WC run on Cs2NiPdSe4Tl2 [Pmm2, orthorhombic], 1/1 SL (remark: doubtful: it includes the strain energy of another functional's geometry) finished: E_form = -0.55 eV/atom
DFT (PBEsol) run on RhW [Pmma, orthorhombic] finished: electronic density of states near the Fermi level (within about 0.4 eV) = 0.723 states/eV per atom
r2SCAN meta-GGA run on SrCaNb2O6 [P4/mmm], 2 + 2 superlattice finished: V/N = 13.0 Å³ per atom
SCAN0 run on cubic KO3Ta finished: calculated band gap E_g = 4.52 eV [experiment: band gap = 3.5 eV (perovskite, approximate)]
PBEsol+DMFT run on N2TaTiVZr [Pmm2, orthorhombic], 1/1 SL finished: maximum dynamically screened moment of a d shell in the paramagnetic state = 0.211 μB, max. instantaneous d moment = 1.830 μB, effective mass enhancement = 1.188
HSE06 hybrid DFT run on CaGa4La [F-43m, cubic] finished: E_form = -0.53 eV/atom
PBEsol+DMFT run on BiInMnZr6 [P-6, hexagonal] finished: maximum dynamically screened moment of a d shell in the paramagnetic state = 0.497 μB, max. instantaneous d moment = 2.075 μB, effective mass enhancement = 1.102
DFT (PBEsol) run on Fe4TiZn [F-43m, cubic] (remark: doubtful) finished: V/N = 11.9 Å³ per atom